Crystal & Symmetry & System & Method & Remark & Result \\
\hline
sodium potassium nickel fluoride NaKNiF$_{4}$ & I4mm & +1.2% biaxial strain in the (001) plane & MACE-MPA-0 (machine-learned potential) & - & ΔE vs. the undeformed cell 1.107 meV per atom; ⟨σ$_{∥}$⟩ (tension positive) 0.974 GPa \\
titanium vanadium silicide TiVSi$_{4}$ & P2/c & +2% uniaxial strain along [100], other dimensions held & CHGNet 0.3.0 (machine-learned potential) & - & ΔE vs. the undeformed cell 2.783 meV per atom; uniaxial tensile stress (negative in compression) 3.151 GPa \\
Hg2ZnS2Se & P3m1 & -3% uniaxial strain along [1-100], other dimensions held & PET-OMat-S (machine-learned potential) & - & ΔE vs. the undeformed cell 5.657 meV per atom; uniaxial tensile stress (negative in compression) -2.355 GPa \\
4H-silicon carbide & - & +2.4% biaxial strain in the (0001) plane & DFT-PBEsol & - & ΔE vs. the undeformed cell 20.67 meV per atom; ⟨σ$_{∥}$⟩ (tension positive) 13.01 GPa \\
Na$_{6}$AsPS$_{4}$Se$_{4}$ & P1 & +1% biaxial strain in the (001) plane & PET-OMAD-S+D3(BJ) (machine-learned potential) & - & ΔE vs. the undeformed cell 0.710 meV per atom; ⟨σ$_{∥}$⟩ (tension positive) 0.522 GPa \\
rubidium silver antimonide Rb$_{2}$AgSb & Cmcm & -0.8% biaxial strain in the (100) plane & PET-OMat-S (machine-learned potential) & - & ΔE vs. the undeformed cell 0.581 meV per atom; ⟨σ$_{∥}$⟩ (tension positive) -0.300 GPa \\
intermetallic NaMg$_{14}$Nb & P$\bar{6}$m2 & +3% biaxial strain in the (11-20) plane, other dimensions held & DFT-PBEsol & doubtful & ΔE vs. the undeformed cell 10.11 meV per atom \\
ordered Ga$_{0.75}$Al$_{0.25}$Sb & Amm2 & -1% uniaxial strain along [010] & DFT (LDA) & - & ΔE vs. the undeformed cell 0.793 meV per atom; uniaxial tensile stress (negative in compression) -0.870 GPa \\
NaMgSb & P4/nmm & -3.6% biaxial strain in the (001) plane, other dimensions held & MS2 & - & ΔE vs. the undeformed cell 19.78 meV per atom; ⟨σ$_{∥}$⟩ (tension positive) -3.040 GPa \\
FeCo3 & Cmmm & +1.2% biaxial strain in the (001) plane & MACE-MPA-0 (machine-learned potential) & - & ΔE vs. the undeformed cell 2.944 meV per atom; ⟨σ$_{∥}$⟩ (tension positive) 3.434 GPa \\
barium silver arsenide BaAgAs & P6$_{3}$/mmc & +1.5% biaxial strain in the (10-10) plane & DFT-r2SCAN & - & ΔE vs. the undeformed cell 3.568 meV per atom; ⟨σ$_{∥}$⟩ (tension positive) 1.424 GPa \\
tungsten titanium oxide WTiO$_{4}$ & Cmmm & +2.4% shear strain between [100] and [001] & PET-OMat-S (machine-learned potential) & doubtful: it relaxed to a cell whose proportions differ from the given one's by over 8% & ΔE vs. the undeformed cell 1.504 meV per atom; shear stress σ$_{s}$ 1.874 GPa \\
chromium silver telluride Cr$_{2}$AgTe$_{4}$ & Fd$\bar{3}$m & +0.5% biaxial strain in the (001) plane & PET-OMat-S (machine-learned potential) & - & ΔE vs. the undeformed cell 0.264 meV per atom; ⟨σ$_{∥}$⟩ (tension positive) 0.234 GPa \\
antimony sulfide (Sb$_{2}$S$_{3}$) & C2/m & -1.5% biaxial strain in the (001) plane & MACE-MPA-0+D3(BJ) (machine-learned potential) & - & ΔE vs. the undeformed cell 2.115 meV per atom; ⟨σ$_{∥}$⟩ (tension positive) -0.955 GPa \\
Mo4S6TeSe & - & sheet, +1.5% biaxial strain in its plane & PET-MAD-S 1.6 (machine-learned potential) & - & ΔE vs. the undeformed cell 5.774 meV per atom; avg. in-plane σ$_{2D}$ (tension > 0) 1.953 N/m \\
CN$_{2}$Nb$_{2}$W & #156 & +1.6% uniaxial strain along [0001] & SevenNet-0 (machine-learned potential) & - & ΔE vs. the undeformed cell 3.971 meV per atom; uniaxial tensile stress (negative in compression) 7.231 GPa \\
lithium tantalate (LiTaO$_{3}$) & Cmcm & -3% biaxial strain in the (100) plane & PET-OMAD-S (machine-learned potential) & - & ΔE vs. the undeformed cell 16.10 meV per atom; ⟨σ$_{∥}$⟩ (tension positive) -6.684 GPa \\
NaLiH2 & P4/mmm & +2% biaxial strain in the (001) plane & PET-OMAD-S+D3(BJ) (machine-learned potential) & - & ΔE vs. the undeformed cell 1.553 meV per atom; ⟨σ$_{∥}$⟩ (tension positive) 1.079 GPa \\
α-quartz silicon dioxide & P3$_{2}$21 & -3% uniaxial strain along [1-100] & DFT-PBEsol & - & ΔE vs. the undeformed cell 2.976 meV per atom; uniaxial tensile stress (negative in compression) -2.108 GPa \\
GaAl2B2As5 & Imm2 & -3% uniaxial strain along [100] & DFT-PBEsol & - & ΔE vs. the undeformed cell 8.437 meV per atom; uniaxial tensile stress (negative in compression) -4.916 GPa \\
ordered CoGe$_{0.4}$Si$_{0.6}$ & P4/mmm & +2.25% biaxial strain in the (001) plane, other dimensions held & SevenNet-0 (machine-learned potential) & - & ΔE vs. the undeformed cell 13.15 meV per atom; ⟨σ$_{∥}$⟩ (tension positive) 7.866 GPa \\
Rb4Pd3Ni3S8 & C2 & +2% biaxial strain in the (001) plane & DFT-PBE & - & ΔE vs. the undeformed cell 1.808 meV per atom; ⟨σ$_{∥}$⟩ (tension positive) 0.568 GPa \\
scandium aluminate (ScAlO$_{3}$) & R32 & +1.5% uniaxial strain along [0001], other dimensions held & rigid-ion Morse (force field) & - & ΔE vs. the undeformed cell 2.614 meV per atom; uniaxial tensile stress (negative in compression) 5.501 GPa \\
ordered In$_{0.6}$Al$_{0.4}$P & I$\bar{4}$m2 & +2% biaxial strain in the (001) plane, other dimensions held & PET-OMat-S (machine-learned potential) & - & ΔE vs. the undeformed cell 8.649 meV per atom; ⟨σ$_{∥}$⟩ (tension positive) 2.761 GPa \\